r²SCAN+rVV10 gives wurtzite AlN with La on 8.33% of the cation sites ((0001) film at -3% biaxial strain, one quasi-random Al44La4N48 cell) a volume per cation of 21.30 Å^3, a c/a lattice parameter ratio of 1.677, a ū (cell-averaged internal parameter) of 0.3741 and a σ$_{in}$-plane, mean (+ tensile, − compressive) of -13.4 GPa.